DFT results

[HSE06] Cu3PS4 (space group Pmn21), temperature: 300: mean lattice thermal conductivity with one isotope of each element at 300 K by the Boltzmann equation in HSE06 = 3.45 W/(m K), share of the heat-carrying phonons' scattering that is by four-phonon collisions at 300 K by the Boltzmann equation in HSE06 = 16.1 %, free path beyond which half of the heat is carried at 300 K by the Boltzmann equation in HSE06 = 111.7 nm
[HSE06+D3] orthorhombic silicon monoselenide (space group Cmc2₁): mean lattice thermal conductivity with one isotope of each element at 300 K by the Boltzmann equation in HSE06 = 11.52 W/(m K), rise in the lattice thermal conductivity in HSE06 at 300 K with one isotope of each element = 3.83 %
[HSE06+D3] Ho2GeCl2 (space group P-3m1): mean lattice thermal conductivity with one isotope of each element at 300 K by the Boltzmann equation in HSE06 = 5.79 W/(m K)
[HSE06] monoclinic InRb₂Ge₄As₇ (space group Cm) (remark: k-mesh untested): mean lattice thermal conductivity with one isotope of each element at 300 K by the Boltzmann equation in HSE06 = 1.29 W/(m K)